compound	symmetry	case	method	result
BaLaNO	R3m	-0.8% biaxial strain in the (0001) plane	DFT-r2SCAN	directional harmonic mean hole mass ⟨1/m_h*⟩⁻¹ 1.104 m_e; energy difference ΔE with respect to the unstrained lattice 1.669 meV atom⁻¹; average in-plane stress (tensile positive) -1.516 GPa
AgIMg2O6	R3	-	EV93	lowest photon energy hν with α ≥ 10 μm⁻¹ 3.991 eV; spectral reflectance at 589 nm 12.53 %; index of refraction n for 589 nm light 2.083; absorption index k at 589 nm 0.143; index of refraction n for 193 nm light 2.035; absorption index k at 193 nm 0.383